First-principles data

formula & symmetry & functional & remark & bulk modulus [GPa] \\
\hline
Li4Hf3TiRh4Pb4 & P-43m & MACE-MPA-0+D3(BJ) (machine-learned potential) & - & 151 \\
MnPd5 & C2/m, monoclinic & PET-OMat-S (machine-learned potential) & not the ground state & 120 \\
Mg3Y3CuZn2 & P-62m, hexagonal & PBEsol & - & 61 \\
SrMgPd2 & R-3m, rhombohedral & PET-MAD-S 1.6 (machine-learned potential) & - & 49 \\